DFT results

compound & space group & system & theory & remark & result \\
\hline
La7YGa8O24 (lanthanum yttrium gallium oxide) & #6 & - & hybrid DFT (HSE06) & - & density 7.10 g/cm³; energy above competing phases 29 meV/atom \\
LaPt2Al & P63/mmc & (10-13) surface & DFT (r2SCAN) & - & work function 3.53 eV \\
Rb4Ba4TiNb2WO15(O2) & P1 & gap: HSE06 & the Bethe-Salpeter equation (on r²SCAN's bands) & - & binding energy of the lowest singlet exciton by the Bethe-Salpeter equation 1.709 eV; separation of the lowest singlet from the first that isn't dark 0.000 meV; height of the lowest singlet exciton above the lowest triplet 897.4 meV \\
ZnSe2O5 & #60 & start: r²SCAN & GW (G₀W₀@r²SCAN) & - & computed band gap 5.28 eV \\
Ba2YO3F & #129 & - & DFT (r2SCAN) & - & shear modulus 37 GPa; Young's modulus 96 GPa \\
BiZn6Al6Ir5O24 & #164 & - & hybrid DFT (HSE06) & - & computed band gap 2.11 eV \\
Na2TiMoO6 (sodium titanium molybdenum oxide) & #5 & - & DFT (r2SCAN) & - & net magnetic moment 0.00 μB per atom \\
LiCa4GaAs2Te3 & #10 & - & r²SCAN+rVV10 & - & net magnetic moment 0.00 μB per atom \\
K2Sc6S9 & P-31m & - & DFT (r2SCAN) & - & net magnetic moment 0.00 μB per atom \\
PrTi2Al20 intermetallic & #227 & - & DFT (r2SCAN) & - & formation energy -0.24 eV per atom \\
Ge4Se3S & #6 & - & r²SCAN+rVV10 & - & shear modulus 21 GPa; Young's modulus 51 GPa \\
Ti3V2Re4Pd intermetallic & #123 & - & DFT (r2SCAN) & - & formation energy -0.47 eV per atom \\
ScZr2Te2 (scandium zirconium telluride) & #139 & - & r²SCAN+rVV10 & the magnetic order is undecided & largest atomic moment 0.16 μB; magnetisation 0.05 T; size of the spin polarisation at Fermi level 32 %; lead of parallel spins over the best other order 1.1 meV per magnetic atom \\
Ba4TiTe2O12 & #166 & - & DFT (r2SCAN) & - & formation energy -2.43 eV per atom \\
Zr2TiMoSi2 (zirconium titanium molybdenum silicide) & #115 & - & DFT (r2SCAN) & - & mean energy of a set of vacancies 3.14 eV \\
Nb2GaC MAX phase & P63/mmc & - & DFT (r2SCAN) & - & formation energy -0.60 eV per atom \\
Cd21NiSe22 (cadmium nickel selenide) & #2 & (1 1 0) surface plane, ISPIN = 1 & DFT (r2SCAN) & perhaps lowered by a distortion & surface energy 0.45 J/m² \\
Ce2CuGa3 intermetallic & #191 & - & DFT (r2SCAN) & - & computed band gap 0.00 eV \\
Fe2CoNiAs8 (iron cobalt nickel arsenide) & #2 & - & DFT (r2SCAN) & - & density 7.36 g/cm³; energy above competing phases 14 meV/atom; cohesive energy 3.68 eV/atom; states at Fermi level 0.19 per eV per atom \\
B5As4P & #160 & - & HSE06+D3 & - & computed band gap 1.79 eV \\
La2Pt intermetallic & #62 & (3 0 1) surface plane & DFT (r2SCAN) & - & surface energy 0.76 J/m² \\
Sr4PdSe3 & R-3m & - & DFT (r2SCAN) & - & net magnetic moment 0.00 μB per atom \\
tetradymite-type Sb2Te2Se & - & - & rev-vdW-DF2 & - & net magnetic moment 0.00 μB per atom \\
MgAl3As3Te & #26 & - & hybrid DFT (HSE06) & - & computed least direct gap 2.30 eV \\
ScAl3C3 (scandium aluminum carbide) & #194 & - & r²SCAN+rVV10 & - & shear modulus 152 GPa; Young's modulus 355 GPa \\
GaAl4As5 (gallium aluminum arsenide) & #82 & - & r²SCAN+rVV10 & - & shear modulus 45 GPa; Young's modulus 113 GPa \\
Ti13Pt19N6 & Pm-3m & (110) surface & DFT-PBEsol & - & work function 4.56 eV \\
Ti11IrO24 (titanium iridium oxide) & #5 & (3 0 -1) surface plane, on: cation & r²SCAN+U & - & adsorption energy of O on a metal or metalloid ion 1.28 eV \\
Tl2Ag7Zn16Al7Te32 & #8 & - & HSEsol & - & computed band gap with spin-orbit coupling 1.43 eV; density 5.73 g/cm³; energy above competing phases 29 meV/atom \\
Ba11Sb4Te5 & #9 & - & hybrid DFT (HSE06) & - & computed least direct gap 1.74 eV; computed band gap with spin-orbit coupling 1.56 eV \\
Ba24Zr3RuO31S & P4mm & - & DFT (r2SCAN) & - & formation energy -2.83 eV per atom \\
Sr2NiO3 (strontium nickel oxide) & #71 & - & the study of doping limits (r²SCAN+rVV10, against HSE06's band edges) & - & n-type doping limit below the conduction-band bottom -0.50 eV \\